α-W was studied in LAK, where its K_0 equals 307 GPa. Measurements on it find a bulk modulus of 323 GPa (bcc).

Lu2 O9 Sc3 Y1 (space group #156) (biaxial ε_∥ = -1.5%, (0001) plane) was studied in MS2 (remark: doubtful: the cell isn't fully relaxed), where its hole effective mass m_h* harmonically averaged over directions equals 1.016 m₀, its strain energy per atom equals 5.459 meV atom⁻¹ and its direction-averaged in-plane stress σ_ip (positive for tension) equals -4.966 GPa.